Formula	Symmetry	System	Method	Result
AuSn2	Fm-3m, no. 225	on the lattice of PtSn2	rev-vdW-DF2	density of states within about 0.2 eV of the Fermi energy 0.498 states/eV per atom; mean carrier speed at the Fermi energy 9.969 10⁵ m/s
Hf3Zr4Sn	Pmm2	-	DFT (LDA)	density of states within about 0.2 eV of the Fermi energy 0.991 states/eV per atom
MgY2Ge2	P4/mbm, no. 127	-	DFT-PBEsol	density of states within about 0.2 eV of the Fermi energy 0.299 states/eV per atom
Ta3Zr2NbN3	Cm, no. 8	+1.5% biaxial strain in the (001) plane, other dimensions held	DFT-PBE	density of states within about 0.2 eV of the Fermi energy 0.348 states/eV per atom
fcc copper	-	-	DFT-r2SCAN	density of states within about 0.2 eV of the Fermi energy 0.291 states/eV per atom; mean carrier speed at the Fermi energy 11.39 10⁵ m/s
KB3C5	Amm2, no. 38	-	DFT-PBEsol	density of states within about 0.2 eV of the Fermi energy 0.184 states/eV per atom
orthorhombic iridium monosilicide	-	-	DFT-PBEsol	density of states within about 0.2 eV of the Fermi energy 0.392 states/eV per atom
B2 AuMg	Pm-3m, no. 221	+3.6% uniaxial strain along [001]	SCAN	density of states within about 0.2 eV of the Fermi energy 0.264 states/eV per atom; mean carrier speed at the Fermi energy 14.27 10⁵ m/s; σ (uniaxial, tension positive) 1.669 GPa
LiLaCdSb2	Pmmm, no. 47	at 5 GPa	DFT-PBEsol	density of states within about 0.2 eV of the Fermi energy 0.368 states/eV per atom
MoP	P-6m2	+2.4% biaxial strain in the (0001) plane, other dimensions held	AM05	density of states within about 0.2 eV of the Fermi energy 0.444 states/eV per atom; mean carrier speed at the Fermi energy 5.636 10⁵ m/s
HfSiCSn	Pmm2	-	DFT-PBE	density of states within about 0.2 eV of the Fermi energy 0.717 states/eV per atom
Hf4C3N	Pm-3m, no. 221	-	DFT-PBE	density of states within about 0.2 eV of the Fermi energy 0.170 states/eV per atom